Computed values

Q: What does HSE03 give for Pb3ZnSTe2Se (space group No. 6)?
A: The mean atomic volume is 31 A^3/atom.